With ωB97M-V//ωB97X-D3(BJ), we obtain for the gas-phase ion-pair formation e⁻ + SbCl2I → SbClI⁺ + Cl⁻ + e⁻ (remark: not checked against measurements) a reaction threshold energy from thermochemistry at 0 K of 7.77 eV. With B2GP-PLYP-D3(BJ)//ωB97X-D3(BJ), we obtain for the gas-phase ion-pair formation e⁻ + BCpCl2 → BCl2⁺ + Cp⁻ + e⁻ (remark: not checked against measurements) a reaction threshold energy from thermochemistry at 0 K of 9.11 eV. Calculations on electron ionization of gaseous RuI with loss of a neutral iodine atom to leave Ru⁺ + 2e⁻ with B2GP-PLYP-D3(BJ)//ωB97X-D3(BJ) (remark: not checked against measurements; includes a large, rough spin-orbit shift; an atom's spin-orbit lowering may be too small) yield a reaction threshold energy from thermochemistry at 0 K of 9.77 eV. Calculations on the gas-phase ion-pair formation e⁻ + Pd(allyl)H → PdH⁻ + allyl⁺ + e⁻ with PBE0-D3(BJ)//ωB97X-D3(BJ) (remark: not checked against measurements) yield a reaction threshold energy from thermochemistry at 0 K of 9.10 eV. Calculations on the gas-phase dissociative electron attachment e⁻ + Ta(O)H(OiPr)2 → TaH(OiPr)2⁻ + O with r2SCAN-D4//ωB97X-D3(BJ) (remark: not checked against measurements) yield a reaction threshold energy from thermochemistry at 0 K of 8.34 eV. Calculations on ion-pair production in the gas phase (e + Ge(SiCl3)Cl3 → SiCl3⁺ + GeCl3⁻ + e) with ωB97M-V//ωB97X-D3(BJ) (remark: not checked against measurements) yield a reaction threshold energy from thermochemistry at 0 K of 6.81 eV. With r2SCAN-D4//ωB97X-D3(BJ), we obtain for the gas-phase dissociative ionization e⁻ + AsCl2(NEt2) → AsCl2 + NEt2⁺ (rearranged) + 2 e⁻ (remark: not checked against measurements) a reaction threshold energy from thermochemistry at 0 K of 7.56 eV. With CCSD(T)//ωB97X-D3(BJ), we obtain for the dissociation of an isolated SFCl molecule into SF and Cl⁻ upon capture of a free electron (remark: not checked against measurements) a reaction threshold energy from thermochemistry at 0 K of -0.79 eV.